With rev-vdW-DF2//r²SCAN+rVV10, we obtain for the etch step Br2(g) → Br (on its neighbour Si) + Br (on the site's own Si), with the surface's Si-Si parted (the first reaction of Br2 near the Si-Si back bond of (*Si)2(*SiH)SiH) on Si(100)-(2×1) surface with every surface dimer terminated by one H per atom (cell area 1.18 nm²) (remark: not checked against measurements) an adsorption energy before reaction (negative if bound) of -0.39 eV and a reaction energy ΔEr from the isolated reactants to the product of -2.44 eV.
With ωB97M-V//r²SCAN+rVV10, we obtain for the etch step (*O)2SiF(OH) + HF(g) → (*O)2SiF2 + H2O(g) (HF replacing OH) on amorphous SiO2 with 4.1 OH per nm² (at a site where one Si atom starts bonded to F at 1.59, O at 1.59, O at 1.61, O at 1.63 Å, 1.45 nm² cell) (remark: not checked against measurements; one patch of a glass that a learned potential made; one site of one small amorphous model; the reference surface relaxed to a lower form; the surface is metastable, as it has a lower form) an adsorption energy before reaction (negative if bound) of -0.47 eV, an energy of reaction between the separated reactants and the separated products of -0.26 eV, a ΔE_rxn (separated reactants → adsorbed products, before desorption) of -0.58 eV and an energy of the desorbed gaseous product relative to its adsorbed state of 0.32 eV.